Calculated properties

We ran r²SCAN on orthorhombic Li₅CoN₃ [C222₁] and found that its density is 2.80 g/cm³, its energy above competing phases is 8 meV/atom and its cohesive energy is 3.40 eV/atom.
When tetragonal AgCuInGaSe₄ [I-4] is calculated with r2SCAN+rVV10, the density is 5.72 g/cm³, the energy above competing phases is 5 meV/atom and the cohesive energy is 3.49 eV/atom.
We ran r²SCAN on rhombohedral B₇AsP₆ [R3m] and found that its density is 3.34 g/cm³, its energy above competing phases is 17 meV/atom and its cohesive energy is 5.17 eV/atom.
When trigonal Co₂Al₃Te₈ [P-3m1] is calculated with r2SCAN+rVV10, the density is 5.62 g/cm³, the energy above competing phases is 110 meV/atom, the cohesive energy is 3.45 eV/atom and the states at Fermi level is 0.16 per eV per atom.
When trigonal Ta₁₅SnGeC₁₄ [P-3m1] is calculated with r²SCAN, the density is 13.60 g/cm³, the energy above competing phases is 32 meV/atom, the cohesive energy is 8.14 eV/atom and the states at Fermi level is 0.31 per eV per atom.
We ran r2SCAN+U on KBa7Cu4(AsO4)7(SO4) [Pm] and found that its density is 4.33 g/cm³ and its energy above competing phases is 18 meV/atom.
We ran rev-vdW-DF2 on ScPaS4 [C2/m] and found that its density is 4.51 g/cm³ and its energy above competing phases is 64 meV/atom.
We ran r2SCAN+rVV10 on monoclinic Rb₂SrB₃CN₂ [C2] and found that its density is 2.32 g/cm³, its energy above competing phases is 55 meV/atom, its cohesive energy is 5.14 eV/atom and its states at Fermi level is 0.29 per eV per atom.